With rev-vdW-DF2, we obtain for Hf3S2Se2Te2 (P3m1) (+5.4% shear strain between [1-100] and [0001]) a DOS near EF (about ±0.2 eV) of 0.238 states/eV per atom, an E_strained − E_unstrained of 2.214 meV atom⁻¹ and a shearing stress (τ) of 0.449 GPa. Calculations on tetragonal MnFe5Cd4 (#123) with HSE12 yield a DOS near EF (about ±0.2 eV) of 0.268 states/eV per atom, an electron spin polarization in an energy window around EF of -20.82 % and a maximum atom-resolved spin moment of 3.591 μ_B. With mBEEF, we obtain for D019 WIr3 (#194) (+0.8% equibiaxial strain in (11-20)) a DOS near EF (about ±0.2 eV) of 0.523 states/eV per atom. With vdW-DF-cx, we obtain for rhombohedral CuInSn2O6 (#146) (-1% uniaxial strain parallel to [11-20]) (remark: doubtful: the average over energy may be far from the value at the Fermi level itself, and can even change the other way) a DOS near EF (about ±0.2 eV) of 0.721 states/eV per atom. Calculations on HfTiV2N4 (Pmm2) (+1.6% uniaxial strain along [001], other dimensions held) with DFT-r2SCAN yield a DOS near EF (about ±0.2 eV) of 0.594 states/eV per atom, an E_strained − E_unstrained of 3.587 meV atom⁻¹ and a σ (uniaxial, tension positive) of 7.379 GPa. With DFT-HSE06, we obtain for cubic NbIr2Al (#225) a DOS near EF (about ±0.2 eV) of 0.941 states/eV per atom. With MS1, we obtain for hexagonal Zr6CuGa2 (#189) a DOS near EF (about ±0.2 eV) of 1.126 states/eV per atom. With DFT-r2SCAN, we obtain for hexagonal GdCdGa (#194) (constrained to the GdZnGa lattice) a DOS near EF (about ±0.2 eV) of 0.428 states/eV per atom, an electron spin polarization in an energy window around EF of -0.67 % and a maximum atom-resolved spin moment of 6.912 μ_B. Calculations on tetragonal V2MoNi (#123) (under an applied pressure of 6 GPa) with DFT-HSE06 yield a DOS near EF (about ±0.2 eV) of 0.890 states/eV per atom and a mean Fermi speed of 2.917 10⁵ m/s. Calculations on tetragonal CaPdSi2Ge (#107) (constrained to the CaPdGa2Ge lattice) with DFT-r2SCAN yield a DOS near EF (about ±0.2 eV) of 0.207 states/eV per atom. Calculations on tetragonal Zr4GaSi (#97) with DFT (LDA) yield a DOS near EF (about ±0.2 eV) of 0.788 states/eV per atom. Calculations on monoclinic Sr4PbSeI2 (#10) with DFT-PBEsol yield a DOS near EF (about ±0.2 eV) of 0.223 states/eV per atom. With DFT-r2SCAN, we obtain for trigonal Co2AuCu2In (#156) (under an applied pressure of 16 GPa) a DOS near EF (about ±0.2 eV) of 0.619 states/eV per atom, an electron spin polarization in an energy window around EF of -53.52 % and a maximum atom-resolved spin moment of 1.390 μ_B. Calculations on HfTaGe (I4/mmm) with DFT-r2SCAN yield a DOS near EF (about ±0.2 eV) of 0.405 states/eV per atom, a G_Hill of 76.83 GPa, an E_Hill of 199.9 GPa, an elastic tensor component C11 of 218.4 GPa, an elastic tensor component C12 of 173.6 GPa and an elastic tensor component C13 of 97.12 GPa. Calculations on orthorhombic Ti3Ru (#71) with DFT-r2SCAN yield a DOS near EF (about ±0.2 eV) of 1.001 states/eV per atom and a mean Fermi speed of 2.722 10⁵ m/s. With DFT-PBEsol, we obtain for tetragonal Cd4AgAl3 (#123) a DOS near EF (about ±0.2 eV) of 0.360 states/eV per atom. With vdW-DF2, we obtain for monoclinic Ca2IrAlO6 (#12) a DOS near EF (about ±0.2 eV) of 0.579 states/eV per atom, an electron spin polarization in an energy window around EF of -10.93 % and a maximum atom-resolved spin moment of 0.464 μ_B. Calculations on hexagonal CsNbCl3 (#194) (constrained to the CsVCl3 lattice) with rSCAN (remark: doubtful: the k-mesh, or the interpolation on it, may be too coarse) yield a DOS near EF (about ±0.2 eV) of 0.572 states/eV per atom. With BLYP, we obtain for tetragonal AgAl2S4 (#111) (+0.5% equibiaxial strain in (001)) a DOS near EF (about ±0.2 eV) of 0.724 states/eV per atom, an E_strained − E_unstrained of 0.261 meV atom⁻¹ and an avg. in-plane stress (+ = tension) of 0.371 GPa. With DFT-PBEsol, we obtain for Rb2Au6SnPb (R3m) a DOS near EF (about ±0.2 eV) of 0.203 states/eV per atom. Calculations on Ir2Cu2Al3 (I4mm) with DFT-PBEsol yield a DOS near EF (about ±0.2 eV) of 0.222 states/eV per atom. Calculations on tetragonal BaMg2AgSi (#107) with DFT-r2SCAN (remark: doubtful: the average over energy may be far from the value at the Fermi level itself, and can even change the other way) yield a DOS near EF (about ±0.2 eV) of 0.417 states/eV per atom. With DFT-PBEsol, we obtain for W5Ta4Co (P4/mmm) (on the lattice of Nb5Ta4Co) a DOS near EF (about ±0.2 eV) of 0.718 states/eV per atom, an electron spin polarization in an energy window around EF of -5.95 % and a maximum atom-resolved spin moment of 1.276 μ_B. With SOGGA, we obtain for Mn3Fe3Co2Ni2 (P4mm) (-2.25% biaxial strain in the (001) plane) (remark: doubtful) a DOS near EF (about ±0.2 eV) of 1.370 states/eV per atom, an electron spin polarization in an energy window around EF of 10.41 % and a maximum atom-resolved spin moment of 2.173 μ_B. Calculations on NaTaF3 (Imma) (on the lattice of NaVF3) with N12 (remark: doubtful: a missing or small moment may come from starting with too little spin, or none) yield a DOS near EF (about ±0.2 eV) of 1.103 states/eV per atom. Calculations on cubic Y6In2N (#225) with v2-sregTM (remark: doubtful) yield a DOS near EF (about ±0.2 eV) of 0.740 states/eV per atom. With DFT-PBEsol, we obtain for RuIrNi3Al5 (P4mm) (+1% biaxial strain in the (001) plane) a DOS near EF (about ±0.2 eV) of 0.435 states/eV per atom and an avg. in-plane stress (+ = tension) of 2.084 GPa. Calculations on orthorhombic Ir5Zn3 (#65) with DFT-HSE06 yield a DOS near EF (about ±0.2 eV) of 0.571 states/eV per atom. Calculations on PdNi5B2 (Immm) with DFT-PBEsol yield a DOS near EF (about ±0.2 eV) of 0.561 states/eV per atom, a G_Hill of 71.29 GPa, an E_Hill of 193.4 GPa, a VRH Poisson's ratio of 0.357, an isotropic aggregate VP of 6.055 km/s and an isotropic aggregate VS of 2.858 km/s. Calculations on tetragonal MgRu2CoC (#123) with MS-B86bl yield a DOS near EF (about ±0.2 eV) of 0.756 states/eV per atom. Calculations on cubic CoPt7 (#225) (-2% equibiaxial strain in (001)) with HISS yield a DOS near EF (about ±0.2 eV) of 0.434 states/eV per atom, an electron spin polarization in an energy window around EF of -23.74 % and a maximum atom-resolved spin moment of 2.547 μ_B. With optPBE-vdW, we obtain for hexagonal Mo2Ga2C (#194) (+0.8% uniaxial strain parallel to [0001]) a DOS near EF (about ±0.2 eV) of 0.433 states/eV per atom, an E_strained − E_unstrained of 0.834 meV atom⁻¹ and a σ (uniaxial, tension positive) of 2.027 GPa.